Computed values

Ra₂NbVO₆ [I4/mmm] by r²SCAN+U shifted to the HSE06 gap -> theoretical onset above band gap 1.53 eV, onset of direct absorption at 10 per μm 3.91 eV, direct absorption at 589 nm 0.0091 per μm, efficiency of an ideal solar cell 0.5 μm thick by direct absorption 1.3 %